First-principles data

DFT-r2SCAN gives an O atom (bonded to 1 Ga and 3 Zn at 1.86 to 2.36 Å) in a-InGaZnO (In:Ga:Zn = 1:1:4) (pristine structure from quench run 4) (remark: such values missed their lab check; a learned potential made the glass) a ¹⁷O quadrupolar coupling constant C_Q of 2.62 MHz and a quadrupolar asymmetry parameter η_Q of 0.81.
rev-vdW-DF2 predicts that an ordered monolayer of the carboxylic acid C9H18O2 (R-COOH → RCOO* + H*, R = octyl, H* on a surface anion) on bare (001) surface of the monoclinic polymorph of HfO2 (2.53 molecules/nm², 2 per cell) (remark: this kind of calculation missed its lab check; such changes were mostly too negative; includes a rearrangement of the surface) has a ΔΦ (vacuum level shift, no band bending) of -1.62 eV.